First-principles data

Within PW6B95-D3(BJ)//ωB97X-D3(BJ), gaseous Ru(N(CH3)2)F4 is found to have an energy of the quartet relative to the doublet of 18.1 kJ/mol.